Simulation summary

Task: estimate the r²SCAN+rVV10 result for HfVCrAl [F-43m].
Answer: net magnetization 0.0 Bohr magnetons per atom

Task: estimate the r²SCAN+rVV10 result for Li7Pr2C [C2/m] (remark: 4f moments left out).
Answer: net magnetization 0.0 Bohr magnetons per atom

Q: What does GGA-PBE give for V2Pt [Cmcm]?
A: The net magnetization is 0.0 Bohr magnetons per atom.

Task: estimate the HSE06 hybrid DFT result for La2HgThO6 [R-3m].
Answer: net magnetization 0.0 Bohr magnetons per atom

Task: estimate the GGA-PBE result for RhPdPt2 [P4/mmm].
Answer: net magnetization 0.0 Bohr magnetons per atom

Q: What does r2SCAN meta-GGA give for Cs2Zn3N2S [C2/c]?
A: The net magnetization is 0.0 Bohr magnetons per atom.

Task: estimate the r²SCAN+rVV10 result for Tl2ThCl6 [C2/c].
Answer: net magnetization 0.0 Bohr magnetons per atom

Task: estimate the r²SCAN+rVV10 result for Cr2O4(IO3) [P1].
Answer: net magnetization 0.0 Bohr magnetons per atom